{"compound": "amorphous Al2O3 (7.2 F nm⁻²)", "system": "reaction Al* + 3 F* + H(Me2amd)(g) → Al vacancy + AlF2(Me2amd)(g) + HF(g) (Me2amd = N,N'-dimethylacetamidinate) at a top Al atom (originally bonded to 2 O and 2 F), 1.11 nm² cell", "method": "rev-vdW-DF2//r2SCAN+rVV10", "remark": "r2SCAN+rVV10 missed its lab check on which materials etch; one patch of a glass that a learned potential made; the surface is metastable, as it has a lower form", "overall energy of reaction per atom etched [eV]": 2.40}
{"compound": "MgF2(110) surface", "system": "reaction Mg* + 2 F* + 2 HCOOH(g) → Mg vacancy + Mg(HCOO)2(g) + 2 HF(g) at a top Mg atom (originally bonded to 5 F), 1.58 nm² cell", "method": "HSE06-D3(BJ)//r2SCAN+rVV10", "remark": "r2SCAN+rVV10 missed its lab check on which materials etch", "overall energy of reaction per atom etched [eV]": 5.05}
{"compound": "InF3(01-12) surface", "system": "reaction In* + 3 F* + 3 HNMe2(g) → In vacancy + In(NMe2)3(g) + 3 HF(g) at a top In atom (originally bonded to 6 F), 1.17 nm² cell", "method": "ωB97M-V//r2SCAN+rVV10", "remark": "r2SCAN+rVV10 missed its lab check on which materials etch", "overall energy of reaction per atom etched [eV]": 6.63}
{"compound": "fluorinated wurtzite ZnO(10-10), with 11.9 F per nm²", "system": "reaction Zn* + 2 F* + HI(g) → Zn vacancy + ZnFI(g) + HF(g) at a top Zn atom (originally bonded to 4 F and 1 O), 1.34 nm² cell", "method": "rev-vdW-DF2//r2SCAN+rVV10", "remark": "r2SCAN+rVV10 missed its lab check on which materials etch; the surface is metastable, as it has a lower form", "overall energy of reaction per atom etched [eV]": 1.34}
{"compound": "bulk crystalline NiF2", "space_group": "P42/mnm", "system": "etch reaction NiF2(s) + Hacac(g) → NiF(acac)(g) + HF(g)", "method": "rev-vdW-DF2//r2SCAN+rVV10", "remark": "only r2SCAN+rVV10 has a lab check's verdict", "overall energy of reaction per atom etched [eV]": 1.79}
{"compound": "ZnF2(110) with one added ZnF2 unit", "system": "reaction Zn* + 2 F* + Hacac(g) → ZnF(acac)(g) + HF(g) at the added Zn atom (originally bonded to 5 F), 1.65 nm² cell", "method": "rev-vdW-DF2//r2SCAN+rVV10", "remark": "r2SCAN+rVV10 missed its lab check on which materials etch", "overall energy of reaction per atom etched [eV]": 1.40}
{"compound": "HfF4(100)", "system": "reaction Hf* + 4 F* + 2 CH3OH(g) → Hf vacancy + HfF2(OCH3)2(g) + 2 HF(g) at a top Hf atom (originally bonded to 6 F), 1.52 nm² cell", "method": "ωB97M-V//r2SCAN+rVV10", "remark": "r2SCAN+rVV10 missed its lab check on which materials etch", "overall energy of reaction per atom etched [eV]": 4.44}
{"compound": "alpha-AlF3 (01-12) slab with one surplus AlF3 formula unit on the surface", "system": "reaction Al* + 3 F* + 2 NMe3(g) → AlF3(NMe3)2(g) at the added Al atom (originally bonded to 5 F), 1.92 nm² cell", "method": "RPBE//r2SCAN+rVV10", "remark": "not checked against measurements", "overall energy of reaction per atom etched [eV]": -0.07}